formula	symmetry	functional	partial DOS of Sr 4d states at EF per eV and Sr atom	partial DOS of Zn 3d states at EF per eV and Zn atom	partial DOS of Ga 4s states at EF per eV and Ga atom	partial DOS of Ga 4p states at EF per eV and Ga atom
Sr6ZnGa3	P2_1/m, monoclinic	r2SCAN meta-GGA	0.79	0.003	0.032	0.85